Computed values

Formula & System & Theory & Remark & Result \\
\hline
hydroxylated m-HfO2(-111) slab with 2.3 singly coordinated and 2.3 bridge-bonded OH groups per nm² of surface & O atom (bonded to C and Hf, and to Hf of the surface; one of 2 alike) of intact adsorbed Hf(OiPr)4, adsorbed at a surface density of 0.57 × 10¹⁴ per cm² & r2SCAN+rVV10 & - & bond length O-C 1.45 Å; bond length O-Hf 2.09 Å; bond length O-Hf (to the surface) 2.19 Å; height above the adsorbate-free surface's top heavy atom 0.4 Å \\
gas-phase reaction between MoCl5 and SiHCl yielding the insertion product Mo(SiHCl2)Cl4 & - & collision theory for hard spheres 5 Å across & not checked against measurements; no saddle was found, and the real rate may be far lower; may be far slower at low pressure & log10 of an upper bound on the rate constant in cm³ molecule⁻¹ s⁻¹ (100 °C, high-pressure limit) -9.5; log10 of an upper bound on the rate constant in cm³ molecule⁻¹ s⁻¹ (200 °C, high-pressure limit) -9.5; log10 of an upper bound on the rate constant in cm³ molecule⁻¹ s⁻¹ (300 °C, high-pressure limit) -9.4; log10 of an upper bound on the rate constant in cm³ molecule⁻¹ s⁻¹ (400 °C, high-pressure limit) -9.4 \\
amorphous In-Ga-Zn oxide (In:Ga:Zn = 3:2:1) & O atom (bonded to 1 In, 2 Ga and 1 Zn; 3.28 Å from the defect) at an O vacancy (charge 0; the missing O was bonded to 2 In, 1 Ga and 1 Zn; nearest metals Ga at 1.5 Å, In at 2.1 Å, In at 2.6 Å, Zn at 2.9 Å and Zn at 3.0 Å) & LAK on r2SCAN geometries & such values missed their lab check; a learned potential made the glass & quadrupole coupling C_Q of ¹⁷O 1.46 MHz \\
the aqueous oxidation of the Ge-Ge bond of Ge(GeH3)2(OH)-GeH3 (a cluster model of germanium) by ClO⁻ & 3 further explicit waters, etchant at 1 mol/L, one-step oxidation & ωB97M-V/SMD//B3LYP-D4 & this method missed its lab check & Gibbs energy of the reactant complex relative to the separated reactants (25 °C) 22.5 kJ/mol; Gibbs energy of the transition state relative to the separated reactants (2 Ge-O bonds form, Ge-Ge breaks and O-Cl breaks, 25 °C) 90.0 kJ/mol; Gibbs energy of the product complex relative to the separated reactants (25 °C) -329.2 kJ/mol \\
layered hexagonal GaN co-doped with 8.33 cat% Mg and 8.33 cat% Ti, held flat & on a wurtzite-phase (0001) template at +2% epitaxial strain, single quasirandom Ga40Mg4Ti4N48 supercell & HSE06 on r2SCAN+rVV10 geometries & not checked against measurements & highest filled level relative to the wurtzite film's (aligned at the anions) 0.52 eV; lowest empty level relative to the wurtzite film's (aligned at the anions) 0.26 eV \\
a-InGaZnO (In:Ga:Zn = 1:3:2) & Ga atom (bonded to 4 O; 3.65 Å from the defect) at an O vacancy (charge 0; the missing O was bonded to 2 In and 2 Zn; nearest metals Zn at 1.4 Å, In at 1.8 Å, Zn at 2.3 Å, In at 3.1 Å and Zn at 3.2 Å) & r2SCAN meta-GGA & not checked against measurements; a learned potential made the glass; with the core hole its sign may differ & initial-state Ga 1s binding-energy shift (relative to its element's mean in the defect-free film) 0.20 eV; initial-state Ga 1s binding-energy shift (relative to the same atom without the defect) 0.31 eV \\
molybdenum substituted for copper at the (112)[1-10] symmetrical tilt grain boundary in theta-CuAl2 & 1 solute atom per 0.83 nm² & DFT (PBEsol) & not checked against measurements & segregation energy from a substitutional site in bulk CuAl2 (negative if bound) (most stable site) -0.96 eV \\
monoclinic (P21/c) Hf0.5Zr0.5O2 with Gd on 12.5% of the cation sites and compensating vacancies on 3.12% of the O sites & clamped to the polar phase's (111) plane at +2% biaxial strain, in its own lowest orientation, one quasi-random Hf14Zr14Gd4O62 cell & HSE06 on r2SCAN+rVV10 geometries & not checked against measurements; the polar phase is strongly distorted; 4f levels left out & highest filled level relative to the polar Pca21 film's (aligned at the anions) -0.16 eV; lowest empty level relative to the polar Pca21 film's (aligned at the anions) -0.21 eV \\
a-InGaZnO (In:Ga:Zn = 1:3:6) & O atom (neighbours Ga at 1.85 Å (which has 4 O), Ga at 1.86 Å (4 O), Zn at 1.95 Å (4 O); 3.64 Å from the defect) at an O vacancy holding two H (charge 0; as two H on metals; the missing O was bonded to 1 Ga and 3 Zn; nearest metals Ga at 1.6 Å, Zn at 2.1 Å, Zn at 2.2 Å, Zn at 2.7 Å and Zn at 3.4 Å) & LAK on r2SCAN geometries & such values missed their lab check; a learned potential made the glass & quadrupole coupling C_Q of ¹⁷O 5.54 MHz; field-gradient asymmetry η 0.24 \\
Si0.5Ge0.5(100)-(2×1), with one Cl on each dimer atom & etch step Cl2(g) → Cl (held as an anion, near the surface but with no covalent bond to it) + Cl (on the site's own Ge and its neighbour Si), with the surface's Ge-Si (the named bond) parted (the first reaction of Cl2 near the Ge-Si dimer bond of (*Si)2(*SiCl)GeCl), near the site: one Si atom starts bonded to Cl at 2.04, Ge at 2.38, Ge at 2.39, Ge at 2.46 Å, 1.22 nm² cell & r2SCAN+rVV10 & not checked against measurements; one random arrangement of the alloy & adsorption energy before reaction (negative if bound) -0.20 eV; reaction energy (from the separated reactants to the product) -0.28 eV \\
formation of Rh(CH2CHCH2)2* and CH2CHCH2* from Rh(CH2CHCH2)3* on the (111) facet of Rh already carrying 1.9 CH2CHCH2* per nm² & simulation cell of 1.57 nm² in the surface plane & r2SCAN+rVV10//rev-vdW-DF2 & the same calculation in rev-vdW-DF2 missed its lab check on clean surfaces' barriers; the barrier may be far too high, as the path may not begin at the reactant's lowest pose; DFT didn't follow the whole path; the slab's lower magnetic state isn't used & activation barrier from the adsorbed reactant 0.80 eV \\
hydrogen-terminated Si(001)-2×1 surface with SB steps in the rebonded configuration & reaction SiH3(g) + H* → SiH4(g) (abstraction by a radical) at a surface Si atom that is rebonded to a step, 4.73 nm² slab cell & transition-state theory on RPBE//r2SCAN+rVV10 & r2SCAN+rVV10 missed its lab check on barriers; a barrierless path may exist & log10 of the rate of crossing the barrier in s⁻¹ (from the gas at 1 Torr, per free site, 400 °C) 3.0; log10 of the rate of crossing the barrier in s⁻¹ (from the gas at 1 Torr, per free site, 600 °C) 3.4; log10 of the rate of crossing the barrier in s⁻¹ (from the gas at 1 Torr, per free site, 800 °C) 3.7; log10 of the rate of crossing the barrier in s⁻¹ (from the gas at 1 Torr, per free site, 1000 °C) 3.9 \\